Calculated properties

According to r2SCAN, an O atom (bonded to 3 In and 1 Zn; 3.50 Å from the defect) at an O vacancy holding two H (charge +2; as one H on metal and a hydroxyl; the missing O was bonded to 3 In and 1 Zn; nearest metals Zn at 1.8 Å, In at 2.2 Å, In at 2.3 Å, In at 2.8 Å and In at 3.0 Å) in amorphous InZnO_x (In/Zn = 1/1) (remark: such values missed their lab check; a learned potential made the glass) has a quadrupole coupling C_Q of ¹⁷O of 3.11 MHz and a field-gradient asymmetry η of 0.76.
At the LAK on r2SCAN geometries level, an O atom (bonded to 2 In and 1 Ga; 2.77 Å from the defect) at an O vacancy holding one H (charge +1; as H on metal; the missing O was bonded to 3 Ga; nearest metals Ga at 2.0 Å, Ga at 2.1 Å, Ga at 2.2 Å, In at 3.5 Å and In at 3.7 Å) in amorphous InGaO_x (In/Ga = 1/5) (remark: such values missed their lab check; a learned potential made the glass) shows a quadrupole coupling C_Q of ¹⁷O of 4.98 MHz.
At the HSE06 on r2SCAN geometries level, an O atom (bonded to 3 Ga at 1.83 to 1.99 Å) in amorphous GaZnO_x (Ga/Zn = 2/1) (defect-free, quenched sample 4) (remark: such values missed their lab check; a learned potential made the glass) shows a quadrupole coupling C_Q of ¹⁷O of 5.72 MHz.
At the LAK on r2SCAN geometries level, an O atom (bonded to 1 Ga and 3 Zn; 2.94 Å from the defect) at an O vacancy holding two H (charge +2; as one H on metal and a hydroxyl; the missing O was bonded to 1 Ga and 3 Zn; nearest metals Zn at 1.7 Å, Zn at 2.0 Å, Zn at 2.9 Å, Ga at 3.0 Å and Zn at 3.1 Å) in amorphous GaZnO_x (Ga/Zn = 1/2) (remark: such values missed their lab check; a learned potential made the glass; includes a lasting rearrangement of the glass) shows a quadrupole coupling C_Q of ¹⁷O of 4.19 MHz.
At the r2SCAN level, an O atom (bonded to 2 Ga and 1 Zn; 2.87 Å from the defect) at an O vacancy (charge +2; the missing O was bonded to 3 Ga; nearest metals Ga at 2.0 Å, Ga at 2.2 Å, Ga at 2.2 Å, Ga at 3.1 Å and Ga at 3.6 Å) in amorphous GaZnO_x (Ga/Zn = 5/1) (remark: such values missed their lab check; a learned potential made the glass) shows a quadrupole coupling C_Q of ¹⁷O of 5.13 MHz and a field-gradient asymmetry η of 0.70.
At the HSE06 on r2SCAN geometries level, an O atom (bonded to 3 In and 1 Ga; 2.36 Å from the defect) at interstitial H (charge -1; as H on metal; nearest metals In at 1.8 Å, In at 1.9 Å, Ga at 2.8 Å, In at 3.1 Å and In at 3.4 Å) in amorphous In-Ga oxide (In:Ga = 3:1) (remark: such values missed their lab check; a learned potential made the glass; usually not the lowest form at this charge) shows a quadrupole coupling C_Q of ¹⁷O of 3.08 MHz.
At the LAK on r2SCAN geometries level, an O atom (bonded to 2 In and 2 Zn; 2.46 Å from the defect) at an O vacancy with one H 2.2 Å away (charge -1; as H on metal; the missing O was bonded to 1 Ga and 2 Zn; the metals nearest to the vacant site are In at 1.6 Å, In at 1.8 Å, Ga at 2.5 Å, Zn at 2.6 Å and Zn at 3.2 Å) in amorphous multicomponent oxide with In, Ga and Zn cations in a mole ratio of 2:1:3 (remark: such values missed their lab check; a learned potential made the glass; the structure isn't a minimum in HSE06; metals trap two of the electrons, and in HSE06 such forms are almost never as stable as charge +1; includes a lasting rearrangement of the glass) shows a quadrupole coupling C_Q of ¹⁷O of 1.06 MHz.
At the HSE06 on r2SCAN geometries level, an O atom (bonded to 2 In and 2 Ga at 2.00 to 2.36 Å) in amorphous InGaO_x (In/Ga = 1/2) (defect-free, quenched sample 8) (remark: such values missed their lab check; a learned potential made the glass) shows a quadrupole coupling C_Q of ¹⁷O of -2.91 MHz.
According to LAK on r2SCAN geometries, an O atom (bonded to 2 Ga and 2 Zn; 3.72 Å from the defect) at interstitial H (charge +1; as a hydroxyl; nearest metals Ga at 2.4 Å, Zn at 2.4 Å, Ga at 3.0 Å, Zn at 3.1 Å and Zn at 3.5 Å) in amorphous GaZnO_x (Ga/Zn = 1/1) (remark: such values missed their lab check; a learned potential made the glass; the sign means little, as η is near 1) has a quadrupole coupling C_Q of ¹⁷O of -3.27 MHz.
According to r2SCAN, an O atom (bonded to 1 In and 3 Zn; 2.64 Å from the defect) at an O vacancy holding two H (charge +2; as one H on metal and a hydroxyl; the missing O was bonded to 1 In and 3 Zn; nearest metals In at 1.9 Å, Zn at 2.2 Å, Zn at 2.2 Å, Zn at 2.3 Å and In at 3.3 Å) in amorphous InZnO_x (In/Zn = 1/3) (remark: such values missed their lab check; a learned potential made the glass) has a quadrupole coupling C_Q of ¹⁷O of -1.75 MHz and a field-gradient asymmetry η of 0.77.
At the HSE06 on r2SCAN geometries level, an O atom (bonded to 1 In, 1 Ga and 2 Zn at 1.89 to 2.27 Å) in amorphous multicomponent oxide with In, Ga and Zn cations in a mole ratio of 5:1:6 (defect-free, quenched sample 6) (remark: such values missed their lab check; a learned potential made the glass) shows a quadrupole coupling C_Q of ¹⁷O of -2.82 MHz.
According to HSE06 on r2SCAN geometries, an O atom (bonded to 4 Ga; 2.57 Å from the defect) at interstitial H (charge -1; as H on metal; nearest metals Ga at 1.5 Å, Ga at 2.2 Å, Ga at 2.7 Å, Ga at 2.8 Å and Ga at 2.9 Å) in amorphous Ga<sub>2</sub>O<sub>3</sub> (remark: such values missed their lab check; a learned potential made the glass; usually not the lowest form at this charge) has a quadrupole coupling C_Q of ¹⁷O of 2.43 MHz.
According to LAK on r2SCAN geometries, an O atom (bonded to 4 Zn; 3.02 Å from the defect) at interstitial H (charge -1; as a hydroxyl; nearest metals Zn at 2.3 Å, Zn at 2.4 Å, Zn at 2.7 Å, In at 2.7 Å and In at 3.0 Å) in amorphous InZnO_x (In/Zn = 2/1) (remark: such values missed their lab check; a learned potential made the glass; it may ionize in a larger cell; metals trap two of the electrons, and in HSE06 such forms are almost never as stable as charge +1) has a quadrupole coupling C_Q of ¹⁷O of 2.07 MHz.
According to HSE06 on r2SCAN geometries, an O atom (bonded to 4 Zn at 1.88 to 1.99 Å) in amorphous InZnO_x (In/Zn = 1/5) (defect-free, quenched sample 5) (remark: such values missed their lab check; a learned potential made the glass) has a quadrupole coupling C_Q of ¹⁷O of -1.62 MHz.
At the LAK on r2SCAN geometries level, an O atom (bonded to 1 In, 1 Ga and 2 Zn; 2.64 Å from the defect) at an O vacancy with one H 3.6 Å away (charge -1; as H on metal; the missing O was bonded to 3 In; the metals nearest to the vacant site are Ga at 1.7 Å, In at 1.7 Å, In at 2.3 Å, In at 3.1 Å and In at 3.1 Å) in amorphous multicomponent oxide with In, Ga and Zn cations in a mole ratio of 3:1:1 (remark: such values missed their lab check; a learned potential made the glass; it may ionize in a larger cell; metals trap two of the electrons, and in HSE06 such forms are almost never as stable as charge +1) shows a quadrupole coupling C_Q of ¹⁷O of 2.62 MHz.
According to HSE06 on r2SCAN geometries, an O atom (bonded to 1 In, 1 Ga and 2 Zn; 2.65 Å from the defect) at an O vacancy (charge 0; the missing O was bonded to 2 In and 2 Zn; nearest metals Zn at 1.5 Å, In at 1.9 Å, In at 2.0 Å, Zn at 2.9 Å and Zn at 3.5 Å) in amorphous multicomponent oxide with In, Ga and Zn cations in a mole ratio of 5:1:3 (remark: such values missed their lab check; a learned potential made the glass; the structure isn't a minimum in HSE06) has a quadrupole coupling C_Q of ¹⁷O of 1.77 MHz.
According to HSE06 on r2SCAN geometries, an O atom (bonded to 1 In and 2 Ga; to 1 In, 1 Ga and 1 Zn without the defect; 1.41 Å from the defect) at interstitial H (charge -1; as a hydroxyl; nearest metals Ga at 2.3 Å, Ga at 2.5 Å, Ga at 2.5 Å, Ga at 2.9 Å and In at 3.3 Å) in amorphous In-Ga-Zn oxide (In:Ga:Zn = 1:4:1) (remark: such values missed their lab check; a learned potential made the glass; metals trap two of the electrons, and in HSE06 such forms are almost never as stable as charge +1; includes a lasting rearrangement of the glass) has a quadrupole coupling C_Q of ¹⁷O of -3.31 MHz.
According to LAK on r2SCAN geometries, an O atom (bonded to 2 In and 1 Ga; 3.54 Å from the defect) at interstitial H (charge -1; as a hydroxyl; nearest metals In at 2.6 Å, In at 2.6 Å, In at 2.7 Å, In at 2.8 Å and In at 3.1 Å) in amorphous In-Ga-Zn oxide (In:Ga:Zn = 10:1:1) (remark: such values missed their lab check; a learned potential made the glass; it may ionize in a larger cell; metals trap two of the electrons, and in HSE06 such forms are almost never as stable as charge +1) has a quadrupole coupling C_Q of ¹⁷O of 3.06 MHz.
At the LAK on r2SCAN geometries level, an O atom (bonded to 1 In, 1 Ga and 1 Zn; 2.86 Å from the defect) at an O vacancy holding one H (charge -1; as H on metal; the missing O was bonded to 1 In and 3 Zn; nearest metals Zn at 1.7 Å, Zn at 1.9 Å, In at 2.0 Å, Zn at 2.1 Å and Zn at 3.3 Å) in amorphous In-Ga-Zn oxide (In:Ga:Zn = 3:1:2) (remark: such values missed their lab check; a learned potential made the glass; it may ionize in a larger cell; metals trap two of the electrons, and in HSE06 such forms are almost never as stable as charge +1) shows a quadrupole coupling C_Q of ¹⁷O of 5.09 MHz.
At the HSE06 on r2SCAN geometries level, an O atom (bonded to 1 Ga and 2 Zn; 3.59 Å from the defect) at interstitial H (charge -1; as a hydroxyl; nearest metals Zn at 2.3 Å, Zn at 2.4 Å, Ga at 2.6 Å, In at 2.6 Å and In at 3.0 Å) in amorphous multicomponent oxide with In, Ga and Zn cations in a mole ratio of 1:3:2 (remark: such values missed their lab check; a learned potential made the glass; metals trap two of the electrons, and in HSE06 such forms are almost never as stable as charge +1) shows a quadrupole coupling C_Q of ¹⁷O of 5.41 MHz.
According to LAK on r2SCAN geometries, an O atom (bonded to 1 In and 2 Ga; 2.65 Å from the defect) at interstitial H (charge +1; as a hydroxyl; nearest metals Zn at 2.3 Å, Zn at 2.5 Å, Ga at 2.7 Å, Ga at 3.0 Å and In at 3.0 Å) in non-crystalline InGaZnO<sub>4</sub> formed by cooling at 270 kelvin per picosecond (remark: such values missed their lab check; a learned potential made the glass) has a quadrupole coupling C_Q of ¹⁷O of 4.02 MHz.
According to LAK on r2SCAN geometries, an O atom (bonded to 3 In; 2.64 Å from the defect) at an O vacancy holding one H (charge -1; as H on metal; the missing O was bonded to 3 In; nearest metals In at 1.7 Å, In at 1.9 Å, In at 2.2 Å, In at 3.3 Å and In at 3.7 Å) in amorphous In<sub>2</sub>O<sub>3</sub> (remark: such values missed their lab check; a learned potential made the glass; the structure isn't a minimum in HSE06; it may ionize in a larger cell; metals trap two of the electrons, and in HSE06 such forms are almost never as stable as charge +1) has a quadrupole coupling C_Q of ¹⁷O of 3.96 MHz.
At the LAK on r2SCAN geometries level, an O atom (neighbours Ga at 1.93 Å (which has 3 O), Ga at 1.93 Å (6 O), In at 2.19 Å (6 O); 3.29 Å from the defect) at an O vacancy with one H 3.2 Å away (charge -1; as H on metal; the missing O was bonded to 3 In and 1 Ga; the metals nearest to the vacant site are Ga at 1.7 Å, In at 1.8 Å, In at 2.5 Å, Ga at 3.6 Å and Ga at 3.7 Å) in amorphous InGaO_x (In/Ga = 1/1) (remark: such values missed their lab check; a learned potential made the glass; metals trap two of the electrons, and in HSE06 such forms are almost never as stable as charge +1) shows a quadrupole coupling C_Q of ¹⁷O of -2.17 MHz and a field-gradient asymmetry η of 0.81.
At the LAK on r2SCAN geometries level, an O atom (of a hydroxyl; neighbours Zn at 2.11 Å (which has 5 O), Zn at 2.13 Å (4 O), In at 2.32 Å (5 O); H at 0.989 Å; 0.99 Å from the defect) at interstitial H (charge +1; as a hydroxyl; nearest metals Zn at 2.4 Å, Zn at 2.5 Å, Zn at 2.6 Å, In at 2.7 Å and Zn at 3.0 Å) in amorphous InZnO_x (In/Zn = 1/2) (remark: such values missed their lab check; a learned potential made the glass) shows a quadrupole coupling C_Q of ¹⁷O of -4.79 MHz and a field-gradient asymmetry η of 0.68.
According to r2SCAN, an O atom (bonded to 4 Zn; 3.94 Å from the defect) at interstitial H (charge -1; as a hydroxyl; nearest metals Zn at 2.3 Å, Zn at 2.7 Å, Zn at 2.7 Å, Ga at 2.8 Å and In at 2.8 Å) in amorphous multicomponent oxide with In, Ga and Zn cations in a mole ratio of 1:1:4 (remark: such values missed their lab check; a learned potential made the glass; metals trap two of the electrons, and in HSE06 such forms are almost never as stable as charge +1; includes a lasting rearrangement of the glass) has a quadrupole coupling C_Q of ¹⁷O of -1.07 MHz and a field-gradient asymmetry η of 0.53.
At the r2SCAN level, an O atom (bonded to 2 In and 2 Zn at 1.91 to 2.24 Å) in amorphous In-Ga-Zn oxide (In:Ga:Zn = 1:1:2) (defect-free, quenched sample 7) (remark: such values missed their lab check; a learned potential made the glass) shows a quadrupole coupling C_Q of ¹⁷O of -1.94 MHz and a field-gradient asymmetry η of 0.48.
At the r2SCAN level, an O atom (bonded to 1 Ga and 3 Zn; 3.55 Å from the defect) at an O vacancy (charge +2; the missing O was bonded to 2 Ga and 2 Zn; nearest metals Zn at 2.1 Å, Ga at 2.5 Å, Zn at 2.5 Å, Ga at 3.3 Å and Ga at 3.3 Å) in amorphous multicomponent oxide with In, Ga and Zn cations in a mole ratio of 1:3:6 (remark: such values missed their lab check; a learned potential made the glass; includes a lasting rearrangement of the glass) shows a quadrupole coupling C_Q of ¹⁷O of -3.00 MHz and a field-gradient asymmetry η of 0.50.
According to HSE06 on r2SCAN geometries, an O atom (bonded to 2 In and 2 Ga; 3.52 Å from the defect) at an O vacancy holding one H (charge -1; as H on metal; the missing O was bonded to 2 In, 1 Ga and 1 Zn; nearest metals Zn at 1.9 Å, In at 2.3 Å, In at 2.3 Å, Ga at 2.5 Å and In at 3.4 Å) in amorphous In-Ga-Zn oxide (In:Ga:Zn = 1:2:1) (remark: such values missed their lab check; a learned potential made the glass; it may ionize in a larger cell; metals trap two of the electrons, and in HSE06 such forms are almost never as stable as charge +1) has a quadrupole coupling C_Q of ¹⁷O of 2.36 MHz.
At the r2SCAN level, an O atom (bonded to 2 In and 1 Ga at 1.84 to 2.12 Å) in amorphous multicomponent oxide with In, Ga and Zn cations in a mole ratio of 2:3:1 (defect-free, quenched sample 7) (remark: such values missed their lab check; a learned potential made the glass) shows a quadrupole coupling C_Q of ¹⁷O of 4.82 MHz and a field-gradient asymmetry η of 0.18.
At the LAK on r2SCAN geometries level, an O atom (bonded to 3 In; 2.95 Å from the defect) at an O vacancy holding one H (charge +1; as H on metal; the missing O was bonded to 1 In, 2 Ga and 1 Zn; nearest metals Ga at 1.9 Å, In at 2.4 Å, Zn at 2.5 Å, Ga at 2.6 Å and Ga at 3.5 Å) in amorphous multicomponent oxide with In, Ga and Zn cations in a mole ratio of 3:2:1 (remark: such values missed their lab check; a learned potential made the glass) shows a quadrupole coupling C_Q of ¹⁷O of 4.66 MHz.
According to r2SCAN, an O atom (bonded to 3 In and 1 Ga; 2.76 Å from the defect) at an O vacancy (charge 0; the missing O was bonded to 3 In; nearest metals In at 1.6 Å, In at 1.9 Å, In at 2.3 Å, In at 3.3 Å and In at 3.5 Å) in amorphous InGaO_x (In/Ga = 2/1) (remark: such values missed their lab check; a learned potential made the glass) has a quadrupole coupling C_Q of ¹⁷O of -2.38 MHz and a field-gradient asymmetry η of 0.30.